Calculated properties

We ran HSE06 on AgRb3F7 (P4/mbm) and found that its computed band gap is 1.2 eV.